Al2Ru in I4/mmm, at 15 GPa / PBE / lowest optical-branch frequency at the BZ center (negative for an imaginary mode) 289.6 1/cm